Calculations on interstitial F in amorphous In-Ga oxide (In:Ga = 2:1) with HSE06 (relaxed in HSE06) (remark: a learned potential made the glass; not checked against measurements; a lower hop is often missed; one hop doesn't show how mobile it is) yield a standard deviation over sites of the lowest single-hop barrier (charge -1, F moves to another place) of 0.53 eV.
Calculations on interstitial H in amorphous In-Nb oxide (In:Nb = 5:1) with DD-PBE0 (remark: a learned potential made the glass; not checked against measurements; only 4 of 12 sites gave a value; in r2SCAN it would probably ionise first at some sites) yield a standard deviation over sites of the lowest single-hop barrier (charge -1, from H on metal to a hydroxyl) of 0.33 eV.
With HSE06 (relaxed in HSE06), we obtain for Cl on O's site in amorphous InGaZnO4 of low density (5.53 g/cm³) (remark: a learned potential made the glass; not checked against measurements; a lower hop is often missed; one hop doesn't show how mobile it is; the sites that gave a value needn't be typical) a standard deviation over sites of the lowest single-hop barrier (charge +1, Cl moves to another place) of 0.46 eV.
With DD-PBE0, we obtain for an H at an O vacancy site in amorphous In Si oxide with In and Si in the atomic ratio 5:1 (remark: a learned potential made the glass; not checked against measurements; in r2SCAN it would probably ionise first at some sites) a standard deviation over sites of the lowest single-hop barrier (charge +1, from H on metal to a hydroxyl) of 0.51 eV and a standard deviation over sites of the lowest single-hop barrier (charge +1, H moves among the metals) of 0.53 eV.
With r²SCAN, we obtain for interstitial Cl in amorphous In-Ga-Zn-O with an In:Ga:Zn atomic ratio of 1:3:2 (remark: a learned potential made the glass; not checked against measurements; a lower hop is often missed; one hop doesn't show how mobile it is) a standard deviation over sites of the lowest single-hop barrier (charge -1, Cl moves to another place) of 0.72 eV.
Calculations on the O-site F dopant in amorphous InGaZnO (In/Ga/Zn = 1/3/6) with HSE06 (relaxed in HSE06) (remark: a learned potential made the glass; not checked against measurements; a lower hop is often missed; one hop doesn't show how mobile it is) yield a standard deviation over sites of the lowest single-hop barrier (charge +1, F moves to another place) of 0.54 eV.
Calculations on interstitial H in amorphous In-Ga-Zn-O with an In:Ga:Zn atomic ratio of 1:4:1 with HSE (remark: a learned potential made the glass; not checked against measurements; in r2SCAN it would probably ionise first at some sites; a larger cell would probably lower r2SCAN's barrier at some sites) yield a standard deviation over sites of the lowest single-hop barrier (charge -1, from H on metal to a hydroxyl) of 0.38 eV.
With r²SCAN, we obtain for interstitial F in amorphous In-Ga-Zn-O with an In:Ga:Zn atomic ratio of 3:1:2 (remark: a learned potential made the glass; not checked against measurements; a lower hop is often missed; one hop doesn't show how mobile it is) a standard deviation over sites of the lowest single-hop barrier (charge -1, F moves to another place) of 0.45 eV.
Calculations on H_O (one H on an O site) in amorphous In-Ga-Zn oxide with In:Ga:Zn = 1:1:4 with HSE (remark: a learned potential made the glass; not checked against measurements) yield a standard deviation over sites of the lowest single-hop barrier (charge +1, from H on metal to a hydroxyl) of 0.23 eV.